Within optB88-vdW, Na3LiH4Se4 (P1) (remark: doubtful: it includes the strain energy of another functional's geometry) is found to have a mixing enthalpy with respect to Cc LiHSe and Cc NaHSe of 5.756 meV atom⁻¹.